DFT results

With HSE06 hybrid DFT, we obtain for a neutral Fe-on-La antisite defect in ZnFeLa2O6 in R-3 (supercell size: 40 atoms) (remark: doubtful: the run may have ended in a false, metastable or unconverged electronic or spin state) a net magnetic moment of the simulation cell (spin only) of 13 μB and a maximum atom-resolved spin moment of 4.191 μB. With optB88-vdW, we obtain for a Si-on-N substitution (site 2 of 2) in orthorhombic MgGeN2 in Pna2_1 (sublattice concentration 1/16) a net magnetic moment of the simulation cell (spin only) of 0.998 μB and a maximum atom-resolved spin moment of 0.228 μB.